[PBEsol] dried amorphous SiO2 with strained, exposed Si sites and 1.4 free OH/nm², band of the symmetric Hf-Cl stretch of Cl bonded to Hf (one mode per cell) at the reacting site after the step O-H* + HfCl4 → O-HfCl3* + HCl, computational cell 1.5 nm² in area (remark: one small patch, and a learned potential made the glass; the product may have lower forms): mean length of the stretching bonds = 2.311 Å
[r2SCAN] a-InGaZnO4 (cooling rate 3 K/ps), O atom (bonded to 2 In and 2 Zn; 3.66 Å from the defect) at interstitial H (charge -1; as a hydroxyl; nearest metals Zn at 2.5 Å, Zn at 2.6 Å, Ga at 2.7 Å, Zn at 2.8 Å and Ga at 3.2 Å) (remark: such values missed their lab check; a learned potential made the glass; metals trap two of the electrons, and in HSE06 such forms are almost never as stable as charge +1; includes a lasting rearrangement of the glass): quadrupole coupling C_Q of ¹⁷O = 3.06 MHz, field-gradient asymmetry η = 0.43
[r2SCAN+rVV10//rev-vdW-DF2] reaction Ru(PhEt)(chd)* + O* → Ru(PhEt)* + cyclo[CH(O)CH2CH2CHCHCH]* on Ru(0001), PhEt: ethylbenzene, chd: 1,3-cyclohexadiene (remark: this method puts whole depositions too far uphill): reaction energy (each species adsorbed separately) = -1.44 eV